DFT results

| Crystal | System | Functional | Remark | Phononic thermal conductivity at 300 K with 1 × 10²¹ defects per cubic centimetre [W m-1 K-1] |
|---|---|---|---|---|
| 3C-SiC | $\mathrm{I_{C}}$, defects of charge +3, ignoring scattering from mobile carriers | HSE06 (partly with r²SCAN force constants) + T-matrix and Boltzmann transport | the same calculation in r2SCAN missed its lab check on dopants that give free carriers; the defect's scattering is probably a little low; may not be converged in the phonon mesh; rough, as it's largely extrapolated to long waves; from a small supercell, whose images affect the defect strongly | 53.2 |